Computed values

| formula | system | functional | remark | surface reaction barrier starting from the adsorbed state [eV] |
|---|---|---|---|---|
| bare TiN(100) | reaction Ir(acac)3 → IrC5H7O2* + C5H7O2* + C5H7O2* (in which further bonds part too; Ir(acac)3 = tris(acetylacetonato)iridium), 1.78 nm² cell | RPBE//r2SCAN+rVV10 | r2SCAN+rVV10 missed its lab check on barriers; a structure isn't fully relaxed; the adsorbed molecule has a nearly broken bond | -0.02 |